Simulation summary

palladium; r2SCANh; Pd spin moment 0.51 μ_B